Simulation summary

LiNiSb2 (space group P-3m1) was studied in DFT-r2SCAN, where its ΔE_f equals -0.38 eV/atom.